Calculated properties

Task: estimate the r²SCAN result for Ti3RhPd2 (Pmmm, orthorhombic).
Answer: D(E_F) 0.96 per eV per atom and γ_band 13.56 mJ/(mol K²)

Q: What does r²SCAN give for Er2Co7B3 (P6/mmm, hexagonal)?
A: The D(E_F) is 0.38 per eV per atom and the γ_band is 10.8 mJ/(mol K²).

Q: What does r²SCAN give for MgNb2Se4 (C2/m, monoclinic)?
A: The D(E_F) is 0.22 per eV per atom and the γ_band is 3.71 mJ/(mol K²).

Task: estimate the r2SCAN+rVV10 result for Ba3Ir (Cmmm, orthorhombic).
Answer: D(E_F) 0.63 per eV per atom, γ_band 5.96 mJ/(mol K²) and D(E_F) with spin-orbit interaction 0.67 per eV per atom

Q: What does r2SCAN+rVV10 give for SrIrGe (P4/nmm, tetragonal)?
A: The D(E_F) is 0.40 per eV per atom and the γ_band is 2.82 mJ/(mol K²).

Q: What does r²SCAN give for BaScPd (P4/nmm, tetragonal)?
A: The D(E_F) is 0.68 per eV per atom and the γ_band is 4.80 mJ/(mol K²).

Q: What does r²SCAN give for La12MgSi5 (Immm, orthorhombic)?
A: The D(E_F) is 0.63 per eV per atom and the γ_band is 26.8 mJ/(mol K²).

Q: What does r²SCAN give for BaSr2Zn2 (C2/c, monoclinic)?
A: The D(E_F) is 0.64 per eV per atom and the γ_band is 7.50 mJ/(mol K²).

Task: estimate the r²SCAN result for Sr6AuZn (I4/mmm).
Answer: D(E_F) 0.59 per eV per atom and γ_band 11.04 mJ/(mol K²)

Q: What does r2SCAN+U give for BiCuIrO5 (P-1)?
A: The D(E_F) is 0.27 per eV per atom and the γ_band is 5.04 mJ/(mol K²).

Q: What does r²SCAN give for Ca4AgGa (C2/c)?
A: The D(E_F) is 0.62 per eV per atom and the γ_band is 8.70 mJ/(mol K²).

Task: estimate the r²SCAN result for BaSr4Au2 (P2_1/m, monoclinic).
Answer: D(E_F) 0.69 per eV per atom and γ_band 11.41 mJ/(mol K²)

Q: What does r²SCAN give for LaY2Cu (P4/mmm, tetragonal)?
A: The D(E_F) is 1.13 per eV per atom and the γ_band is 10.68 mJ/(mol K²).

Q: What does r²SCAN give for Ba12Ag6Al (Im-3, cubic)?
A: The D(E_F) is 0.71 per eV per atom and the γ_band is 31.7 mJ/(mol K²).

Q: What does r²SCAN give for BaCaAg (I4mm, tetragonal)?
A: The D(E_F) is 0.71 per eV per atom and the γ_band is 4.98 mJ/(mol K²).

Task: estimate the r2SCAN+rVV10 result for Pr3RuCl3 (Pnma, orthorhombic).
Answer: D(E_F) 0.32 per eV per atom, γ_band 5.32 mJ/(mol K²) and net moment of the non-4f electrons 0.00 μB per formula unit